second intermediate of Zr-O bond cleavage by F⁻ in water, computed on the Zr(OH)3-OZr(OH)3 cluster model of ZrO2, 1 further explicit water, etchant at 1 mol/L, a path on which the metal first binds the new group; at this point: with the bond whole and a new group other than water on the metal; ωB97M-V/SMD//B3LYP-D4; Zr-O Wiberg bond order (bond to the leaving group): 0.47; charge of the central Zr in Knizia's intrinsic atomic orbital scheme: 1.82 e; net atomic charge of the leaving O from IAO population analysis: -0.84 e; Zr-F Wiberg bond order (new bond): 0.64
TS2 (aqueous Zr–O cleavage by HF2⁻, Zr(OH)3-OZr(OH)3 cluster model of ZrO2), no further explicit waters, etchant at 1 mol/L, a path on which the metal first binds the new group; at this point: Zr-F forms; ωB97M-V/SMD//B3LYP-D4; Zr-O Wiberg bond order (bond to the leaving group): 0.98; charge of the central Zr in Knizia's intrinsic atomic orbital scheme: 1.84 e; net atomic charge of the leaving O from IAO population analysis: -0.85 e; Wiberg bond order of the Zr–F bond being formed: 0.05